First-principles data

Task: estimate the r2SCAN on HSE06 geometries result for N_O–N_O in monoclinic ZrO2 in #14 (charge +1, spin 1/2, on the O site with 3 Zr at a mean 2.09 Å and the O site with 3 Zr at a mean 2.09 Å, about C1 symmetry, nucleus: Zr with 6 O at 2.09 to 2.27 Å and 1 N at 2.22 Å, 3.03 Å from the atom with the most spin) (remark: the isotropic part is numerically unsure by about 3 MHz; the isotropic part lacks core polarization; in a test radical the isotropic part was over 25% off the all-electron value).
Answer: ⁹¹Zr isotropic hyperfine coupling constant -54.8 MHz